First-principles data

compound  system  theory  remark  result
complex of one oxygen vacancy and 2 hydrogen atoms near the interface of SiO2 on GaN(1-100)  distance from interface 1 into the amorphous SiO2: 0.7 Å  HISS  one site in one model; a metastable level in HSE06; the passivant doesn't stay bonded at the defect; the same calculation in HSE06 missed its lab check  thermodynamic charge-state transition energy (+4/+3) from the valence band top of GaN 1.76 eV
V_Ga close to the coherent Al0.5Ga0.5N/GaN(0001) heterointerface, Al0.5Ga0.5N strained to GaN  1.6 Å from interface 1 toward the Al0.5Ga0.5N interior, Ga-face ((0001)) GaN abutting Al0.5Ga0.5N, 4 N neighbour shell  HSE  one site in one model; a metastable level; a broken-symmetry spin state; this method missed its lab check  thermodynamic charge-state transition energy (+1/0) from the valence band top of GaN 0.63 eV; EC − Et (+1/0, GaN) 2.58 eV; thermodynamic charge-state transition energy (+1/0) from the valence band top of Al0.5Ga0.5N 0.95 eV; EC − Et (+1/0, Al0.5Ga0.5N) 3.19 eV
substitutional Si on the N site near the interface of Si3N4 on the polar faces of GaN  Ga-face GaN(0001)/Si3N4, interface no. 1, 3.9 Å on the GaN side  TASK  one site in one model; includes a wider rearrangement of the stack; the same calculation in HSE06 missed its lab check  thermodynamic charge-state transition energy (+3/+2) from the valence band top of GaN 1.92 eV; thermodynamic charge-state transition energy (+2/-1) from the valence band top of GaN 1.82 eV
interstitial O atom near the interface of Al2SiO5 with GaN(0001)  1.3 Å into the GaN from interface 2, the N face, (000-1), of GaN against Al2SiO5, bonded to 4 Ga at charge +2, bonded to 3 Ga at charge -2  r²SCAN  one site in one model; includes a wider rearrangement of the stack; the same calculation in HSE06 missed its lab check  thermodynamic charge-state transition energy (0/-2) from the valence band top of GaN 1.96 eV
interstitial O atom near the interface of Al2O3 with GaN(0001)  0.0 Å into the GaN from interface 2, the N face, (000-1), of GaN against Al2O3, bonded to 3 Ga at charge +2, bonded to 3 Al at charge -2  HISS  one site in one model; a metastable level in HSE06; includes a wider rearrangement of the stack; the defect moves or rebonds away from this site; its depth differs with its charge; the same calculation in HSE06 missed its lab check  thermodynamic charge-state transition energy (+2/+1) from the valence band top of GaN 2.10 eV; thermodynamic charge-state transition energy (+1/0) from the valence band top of GaN 1.37 eV